Computed values

RPBE gives near-interface Si dangling bond (back bonds: 2 N, 1 O) in Si4O5N2 on Si(001) (4.1 Å into the amorphous Si4O5N2 from interface 1, total charge 0, reaction: Si-H + HF → Si-F + H2) (remark: one path at one site in one model; an end point may not be fully relaxed; more than one step, with one saddle converged; the products have a lower arrangement; not checked against measurements) a reverse barrier of 1.67 eV. r²SCAN+rVV10//rev-vdW-DF2 gives breakdown of RhCl(CO)* into RhCl* and CO* on an Rh(111) surface carrying a preadsorbed I layer of 4.0 atoms per nm² (1.01 nm² cell) (remark: the same calculation in rev-vdW-DF2 missed its lab check on clean surfaces' barriers; the barrier may be too high, as the path starts above the reactants' lowest state; the saddle has no imaginary mode on a rigid slab; the slab's lower magnetic state isn't used) an activation barrier relative to the adsorbed reactant of 0.68 eV, an E_TS − E(separately adsorbed products) of 0.49 eV and a transition-state energy relative to that on the clean surface, both referenced to the gas phase of 0.52 eV. HSE06 ΔSCF on r²SCAN+rVV10 geometries gives an As atom (bonded to 3 N) of gaseous tris(dimethylamino)arsine (As(NMe2)3) (isolated molecule) (remark: its lab check passed, but lacked some of these elements) an As 3d5/2 binding energy shift relative to As bonded to 3 H in gas-phase AsH3 of -0.73 eV. r2SCAN gives tetragonal (P42/nmc) ZrO2 with Al on 12.5% of the cation sites and compensating vacancies on 3.12% of the O sites, with the dopants filling adjacent cation planes in turn, normal to the polar phase's a axis (stress-free, Zr28Al4O62 cell) (remark: the same calculation in r2SCAN+rVV10 missed its lab check; the tetragonal cell is distorted, and is tetragonal only on average) a mean strain-clamped static permittivity, electronic plus ionic of 36.3, a lowest eigenvalue of the clamped static dielectric tensor of 18.6, an intermediate principal static κ at fixed strain of 41.4 and a highest principal component of the static clamped-strain permittivity of 48.8.